Crystal  Symmetry  Case  Theory  Result
Ti3Ir2Pd  P4/mmm  -  r²SCAN+SOC  density of states N(E) averaged over approximately EF ± 0.2 eV 1.059 states/eV per atom
BaYPd2Ga2  P-3m1  (11-20) surface, 6.8 Å film  r2SCAN  calculated Eg 0.00 eV